* slab model of the orthorhombic Pca21 HfO$_{2}$ (110) surface (free-standing, 8 cation layers), polar axis along c, 3 O replaced by NH on each surface per 36 Å² cell: r²SCAN+rVV10 (remark: not checked against measurements) vertical distance from cation layer 1 to cation layer 2, counted from the surface and averaged over the upper and lower faces 1.550 Å, vertical distance from cation layer 2 to cation layer 3, counted from the surface and averaged over the upper and lower faces 2.018 Å, vertical distance from cation layer 3 to cation layer 4, counted from the surface and averaged over the upper and lower faces 1.613 Å, vertical distance from cation layer 4 to cation layer 5, counted from the surface and averaged over the upper and lower faces 2.018 Å
* substrate-free ZrO$_{2}$ film 5 cation layers thick, cut parallel to the (111) plane of the cubic Fm-3m crystal, H$_{2}$O adsorbed on both faces, 4 per 45 Å² on each: r²SCAN+rVV10 (remark: not checked against measurements; the film left that phase as it relaxed, and what it became depends on the search) vertical distance from cation layer 1 to cation layer 2, counted from the surface and averaged over the upper and lower faces 3.058 Å, vertical distance from cation layer 2 to cation layer 3, counted from the surface and averaged over the upper and lower faces 3.027 Å
* isolated GaN(0001) slab of 3 cation planes built from the P6_3mc wurtzite phase, 2×2 lateral cell of 35 Å², positive face decorated with OH⁻ and negative face with H⁺, 3 per face per cell: r²SCAN+rVV10 (remark: not checked against measurements) vertical distance from cation layer 1 to cation layer 2, counted from the surface with positive bound charge 2.590 Å, vertical distance from cation layer 2 to cation layer 3, counted from the surface with positive bound charge 2.600 Å
* freestanding (100)-oriented brookite (Pbca) TiO$_{2}$ film 6 cation layers thick, Miller indices referred to a 9.2 × 5.4 × 5.1 Å cell, under +2% biaxial strain, clean surfaces: r²SCAN+rVV10 (remark: not checked against measurements) vertical distance from cation layer 1 to cation layer 2, counted from the surface and averaged over the upper and lower faces 2.214 Å, vertical distance from cation layer 2 to cation layer 3, counted from the surface and averaged over the upper and lower faces 2.181 Å, vertical distance from cation layer 3 to cation layer 4, counted from the surface and averaged over the upper and lower faces 2.281 Å
* slab model of the orthorhombic Pca21 Hf$_{0.5}$Zr$_{0.5}$O$_{2}$ (101) surface (free-standing, 8 cation layers), polar axis c, Hf and Zr in alternate planes, with 1 × (O replaced by N on the positive face and H⁺ added on the negative face) per 37 Å² cell: r²SCAN+rVV10 (remark: not checked against measurements) vertical distance from cation layer 1 to cation layer 2, counted from the surface with positive bound charge 1.671 Å, vertical distance from cation layer 2 to cation layer 3, counted from the surface with positive bound charge 1.857 Å, vertical distance from cation layer 3 to cation layer 4, counted from the surface with positive bound charge 1.823 Å, vertical distance from cation layer 4 to cation layer 5, counted from the surface with positive bound charge 1.818 Å, vertical distance from cation layer 5 to cation layer 6, counted from the surface with positive bound charge 1.792 Å, vertical distance from cation layer 6 to cation layer 7, counted from the surface with positive bound charge 1.906 Å
* (210) slab in vacuum with 9 cation layers cleaved from bulk rock-salt MgO (space group Fm-3m), clean surface: r²SCAN+rVV10 (remark: not checked against measurements) vertical distance from cation layer 1 to cation layer 2, counted from the surface and averaged over the upper and lower faces 0.952 Å, vertical distance from cation layer 2 to cation layer 3, counted from the surface and averaged over the upper and lower faces 0.730 Å, vertical distance from cation layer 3 to cation layer 4, counted from the surface and averaged over the upper and lower faces 1.091 Å, vertical distance from cation layer 4 to cation layer 5, counted from the surface and averaged over the upper and lower faces 0.902 Å
* free-standing β-Ga$_{2}$O$_{3}$ (100) slab (C2/m phase) with 6 cation layers, indexed on a 12.2 × 3.0 × 5.8 Å cell, 2×1 cell, with 1 × (O added as a peroxide) on each face per 35 Å² cell: r²SCAN+rVV10 (remark: not checked against measurements) vertical distance from cation layer 1 to cation layer 2, counted from the surface and averaged over the upper and lower faces 2.974 Å, vertical distance from cation layer 2 to cation layer 3, counted from the surface and averaged over the upper and lower faces 2.944 Å, vertical distance from cation layer 3 to cation layer 4, counted from the surface and averaged over the upper and lower faces 2.970 Å
* a free-standing (001) film of 6 cation layers cut from θ (C2/m) Al2O3, indexed on a 11.8 × 2.9 × 5.6 Å cell, 2×1 cell, with 1 × (O replaced by 2 Cl) on each face per 34 Å² cell: r²SCAN+rVV10 (remark: not checked against measurements) vertical distance from cation layer 1 to cation layer 2, counted from the surface and averaged over the upper and lower faces 2.802 Å, vertical distance from cation layer 2 to cation layer 3, counted from the surface and averaged over the upper and lower faces 2.851 Å, vertical distance from cation layer 3 to cation layer 4, counted from the surface and averaged over the upper and lower faces 2.603 Å